Simulation summary

Bi3O2S2F (space group I4mm, No. 107) | r2SCAN+rVV10 | D_calc: 8.19 g/cm^3 | formation energy ΔEcp relative to the most competing phases: 13 meV/atom | cohesive energy per atom: 3.78 eV per atom
Cd3(BO3)2 (space group R-3c, No. 167) | DFT-r2SCAN | D_calc: 6.06 g/cm^3 | formation energy ΔEcp relative to the most competing phases: 55 meV/atom | cohesive energy per atom: 4.83 eV per atom
BaTeO2(SO4) (space group P21/c, No. 14) | DFT-r2SCAN | D_calc: 4.54 g/cm^3 | formation energy ΔEcp relative to the most competing phases: 30 meV/atom | cohesive energy per atom: 4.66 eV per atom
Y2CoSnO6 (space group P21/m, No. 11) | r2SCAN+U+rVV10 | D_calc: 6.26 g/cm^3 | formation energy ΔEcp relative to the most competing phases: 41 meV/atom
umangite (Cu3Se2) | r2SCAN+rVV10 | D_calc: 6.79 g/cm^3 | cohesive energy per atom: 3.74 eV per atom | DOS(EF): 0.785 per eV per atom [measured: density 6.604 g/cm³ (umangite, X-ray density)]
IrMoO5 (space group Cc) | r2SCAN+rVV10 | D_calc: 7.76 g/cm^3 | formation energy ΔEcp relative to the most competing phases: 45 meV/atom | cohesive energy per atom: 5.55 eV per atom | DOS(EF): 0.26 per eV per atom
NbAsS5 (space group C2) | r2SCAN+rVV10 | D_calc: 3.05 g/cm^3 | formation energy ΔEcp relative to the most competing phases: 70 meV/atom | cohesive energy per atom: 4.15 eV per atom
MgB2O4 (space group Cmce) | DFT-r2SCAN | D_calc: 3.32 g/cm^3 | formation energy ΔEcp relative to the most competing phases: 133 meV/atom | cohesive energy per atom: 6.26 eV per atom